rev-vdW-DF2 predicts that a 3-layer stack of α-In2Se3-type In2S3 (fourfold side down) in AbBcA BcCaB CaAbC stacking (sites labeled bottom to top, uppercase for anions and lowercase for cations) (remark: not checked against measurements; rough, as the gap is nearly or fully closed) has a potential step (top vacuum minus bottom vacuum) of -2785.6 mV and an out-of-plane polarization P_2D (positive upward) of -24.664 pC/m.
PBEsol on rescaled r2SCAN geometries gives a suspended (001)-oriented film, 2.85 nm in thickness, of TaP in I41md, No. 109 (20 atomic layers thick, inequivalent surfaces, Ta termination on top) (remark: not checked against measurements) an energy per atom relative to the bulk crystal at 0 K of 0.187 eV per atom and an effective surface energy γ_eff at 0 K (excess energy per nominal area) of 2.75 J m⁻².
r2SCAN on HSE06 geometries predicts that W on Hf's site next to interstitial H in monoclinic HfO2 in P21/c (charge +1, spin 1, about C1 symmetry, nucleus: W with 7 O at 2.01 to 2.19 Å, part of the defect and with the most spin) has an integrated spin magnetization in the atom's Voronoi volume of 1.490 electrons.
TASK gives a Ga vacancy near the Al2O3/Ga-terminated GaAs(001) interface (distance into GaAs from interface 1 of 3.2 Å, interface 1 being the upper (001) face of GaAs with cation termination, against Al2O3, neighbours 4 As) (remark: one site in one model; a metastable level in HSE06; includes a wider rearrangement of the stack; not converged with the cell's size; the same calculation in HSE06 missed its lab check) an ε(0/-1) − E_VBM, GaAs of 0.61 eV and an ε(-1/-2) − E_VBM, GaAs of 0.80 eV.
G0W0@ωB97X-D3(BJ)//ωB97X-D3(BJ) predicts that gaseous Ir(CO)(PH3) (name: carbonyl(phosphine)iridium) (remark: not checked against measurements) has a BE of occupied level 13 (levels counted from the highest, degeneracies grouped) of 22.0 eV and a BE of occupied level 14 (levels counted from the highest, degeneracies grouped) of 34.3 eV.
rev-vdW-DF2 predicts that N2O(ads) → NO(ads) + N(ads) on Ir(111) at an O precoverage of 9.7 nm⁻² (surface cell area 1.03 nm²) (remark: this method missed its lab check on clean surfaces' barriers; the layer rearranges into a higher form than its reference, and a lower one may exist; the search may have missed a lower arrangement of the layer; it binds differently on the clean surface) has a TS energy shift, covered minus clean surface, gas-referenced of 1.40 eV.
r2SCAN meta-GGA gives an O atom (bonded to 4 In; 2.61 Å from the defect) at interstitial H (charge -1; as H on metal; nearest metals In at 2.1 Å, In at 2.2 Å, In at 2.4 Å, In at 2.5 Å and In at 3.2 Å) in In2O3 with an amorphous structure (remark: not checked against measurements; a learned potential made the glass; usually not the lowest form at this charge; includes a lasting rearrangement of the glass; without the cell's charged background, about 0.2 eV higher per unit of positive charge; with the core hole its sign may differ) an initial-state O 1s binding energy relative to the average for oxygen in the defect-free film of 0.50 eV and an initial-state ΔBE(O 1s) vs. the same atom without the defect of -0.11 eV.
harmonic transition-state theory on optB88-vdW//rev-vdW-DF2 predicts that the reaction Ru(acac)3* → Ru(acac)2* + acac* on Al-terminated RuAl(100) precovered with 1.9 CH3CH(CH2)CH3 per nm² (1.61 nm² cell, acac: acetylacetonate) (remark: the same calculation in rev-vdW-DF2 missed its lab check on clean surfaces' barriers; a lower path may have been missed; no saddle, and the path may rise further; may be too fast, as any rise to the separated fragments isn't counted) has a log10 of the rate constant of the forward reaction in s⁻¹ at 200 °C of 4.3, a log10 of the rate constant of the forward reaction in s⁻¹ at 300 °C of 5.9 and a log10 of the rate constant of the forward reaction in s⁻¹ at 400 °C of 7.1.
rev-vdW-DF2 on r2SCAN+rVV10 geometries gives the reaction W-O + HBr → W-Br + H-O of one molecule with one W-O bond in amorphous-phase WO3 (at one 1.7 Å bond picked for a low transition state, with the attacked W bonded to 5 O, and the leaving O to 1 W) (remark: not checked against measurements; a learned potential made the glass; its cells are open ones, with large voids; the search is unsure in glasses with a metal) a reactant complex energy with respect to the isolated molecule and the empty glass of -0.40 eV.
B3LYP-D4/C-PCM gives the first intermediate on the reaction path for Ga–N cleavage by HF2⁻(aq) in GaN modeled as the GaCl2(H2O)-NHGa(OH)2(H2O) cluster (3 further explicit waters, etchant at 1 mol/L, a path on which the metal first binds the new group; at this point: with the bond whole and a new group other than water on the metal) a distance between the central Ga and the leaving N of 1.983 angstrom, a Ga–F distance to the incoming group of 1.852 angstrom and an angle of the new bond relative to the bond to the leaving group of 125 deg.
r2SCAN meta-GGA predicts that a Be_{Si} center in zircon-type HfSiO4 has a Bader charge of the Be atom in charge state -2 of 1.76 e.
G0W0@ωB97X-D3(BJ)//ωB97X-D3(BJ) predicts that gaseous MoCp2(OMe)2 (name: bis(cyclopentadienyl)dimethoxomolybdenum) (remark: not checked against measurements) has a BE of occupied level 13 (levels counted from the highest, degeneracies grouped) of 13.8 eV, a BE of occupied level 14 (levels counted from the highest, degeneracies grouped) of 14.2 eV, a BE of occupied level 15 (levels counted from the highest, degeneracies grouped) of 14.5 eV, a BE of occupied level 16 (levels counted from the highest, degeneracies grouped) of 17.8 eV, a BE of occupied level 17 (levels counted from the highest, degeneracies grouped) of 18.1 eV and a BE of occupied level 18 (levels counted from the highest, degeneracies grouped) of 18.6 eV.